Simulation summary

[r²SCAN+rVV10 with HSE06 band edges] Ag2BaGeS4(001) [I-42m] grown on ZrO2(11-1) [P21/c]: VBO (Ag2BaGeS4 relative to ZrO2) = 2.39 eV, CBO (Ag2BaGeS4 relative to ZrO2) = -1.19 eV
[r²SCAN+rVV10] Zn3P2(001) [P42/nmc] on an AgIn5Se8(001) [P-42m] substrate: work of separation W_sep = 0.62 J/m^2, shortest nearest-neighbor distance across the interface = 2.48 Å, interface dipole potential step ΔV = -1.07 eV
[r²SCAN+rVV10] Ni3Sn4(20-1) [C2/m] on a SnS(100) [Pnma] substrate (remark: this method failed a lab check: work of separation): work of separation W_sep = 0.84 J/m^2
[r²SCAN+rVV10 with HSE06 band edges] GaP(110) [F-43m] grown on Si(110) [Fd-3m]: VBO (GaP relative to Si) = -0.39 eV [lab value: the interface of Si with GaP: valence band offset = 0.8 eV (Si's edge is the higher, (110) face, amorphous or crystalline Si on GaP(110), photoemission)]